{"compound": "Mg3SeS2", "space_group": "Immm, #71", "system": "missing S atom, in the growth regime where the defect forms most readily", "method": "r²SCAN with HSE06 band edges", "remark": "further charges may be stable", "formation energy with Fermi level in mid gap [eV]": 0.44}